Simulation summary

With r²SCAN+rVV10, we obtain for SiAs2Se5 [C2/m] a theoretical bandgap of 1.04 eV.